α-cristobalite SiO₂(101) with a single-silanol density of 4.9 nm⁻², loss peak (mostly the O-H stretch of weakly hydrogen-bonded OH bonded to Si) in the infrared difference spectrum (after less before, reacting groups only, field normal to the surface, 20 cm-1 line width) of the step O-H* + SiMe2(NMe2)2 → O-SiMe2(NMe2)* + HNMe2, cell area 1.6 nm² by r²SCAN+rVV10 (remark: not checked against measurements; the product may have lower forms) → IR intensity loss per cell (equivalent single line of the same peak height) 30 km/mol
Si(001)(2×1)-H, loss peak (mostly the Si-H stretch of SiH bonded to three Si) in the infrared difference spectrum (after less before, reacting groups only, field normal to the surface, 20 cm-1 line width) of the step BH3(g) + H* → BH2* + H2(g) (at a surface Ge atom next to Si), cell area 2.4 nm² by r²SCAN+rVV10 (remark: not checked against measurements; this method's intensities are noisy on Si and Ge, and weak ones by twofold or more; the product may have lower forms) → IR intensity loss per cell (equivalent single line of the same peak height) 17 km/mol
hydroxyl-terminated monoclinic HfO₂(-111) with 2.3 terminal and 2.3 bridged OH per nm², loss peak (mostly the O-H stretch of hydrogen-bonded OH bonded to two Hf) in the infrared difference spectrum (after less before, reacting groups only, field normal to the surface, 20 cm-1 line width) of the step OH* + aniline → NHPh* + H2O, cell area 1.3 nm² by r²SCAN+rVV10 (remark: not checked against measurements; the product may have lower forms) → IR intensity loss per cell (equivalent single line of the same peak height) 38 km/mol